Calculations on the (100) surface plane of Y2VAsO8 (I-4m2, no. 119) (3.5 Å thin film) with r2SCAN yield a calculated minimum direct band gap of 4.003 eV.
With PBEsol, we obtain for the (110) surface of Y4HfRh5 (P4/mmm) (7.0 Å film) an E_surf of 1.5 J m-2.
Calculations on the (11-20) surface plane of ordered LaIn0.25Ga0.75 (R-3m, no. 166) (10.6 Å thin film) with r2SCAN (remark: doubtful: the cells may differ in a second way, such as a distortion that only some of them made, so their differences needn't come from the stated change) yield an electronic density of states near the Fermi level (within about 0.2 eV) of 0.730 states/eV per atom.
With r2SCAN, we obtain for SnCd2HgS4 (I-4, no. 82) a conduction-band effective mass of 0.39 m_e.
Calculations on the (100) surface plane of Ga2BN3 (Imm2, no. 44) (8.8 Å thin film) with r2SCAN+rVV10 yield a CBM depth below vacuum of 3.3 eV.
With PBEsol, we obtain for a neutral Al-on-As antisite (next to 1 Al and 3 Ga) in GaAlNAs (Cm) (36-atom cell, from the pure elements) a ΔE_f of 1.5 eV.
With PET-OMAD-S (machine-learned potential), we obtain for the (100) surface of Pd2Au6Al (C2/m) (7.0 Å film) an E_surf of 1.1 J m-2.
Calculations on a (110) film of Fr2Se (around 15 angstroms thick, outermost francium swapped out for rubidium) with HSE12 yield a CBM depth below vacuum of 1.7 eV.
Calculations on Sn3S4Se2 (C2/m, no. 12) with SevenNet-l3i5+D3(BJ) (machine-learned potential) (remark: without LO-TO splitting) yield a highest phonon wavenumber at q = 0 (without LO–TO splitting) of 313 cm-1.
Calculations on GeSiO4 (Pc) with LAK (remark: doubtful) yield a direction-averaged hole mass m_h (harmonic mean) of 3.636 m_e.
Calculations on the (010) surface plane of Mg2CdTe3 (Cc, no. 9) (6.8 Å thin film) with LDA yield an ionisation energy of 5.9 eV.
Calculations on the (001) surface plane of Fe2Pd7 (Fmmm, no. 69) (11.6 Å thin film) with optPBE-vdW (remark: doubtful: it includes the strain energy of another functional's geometry) yield an E_surf of 1.8 J m-2.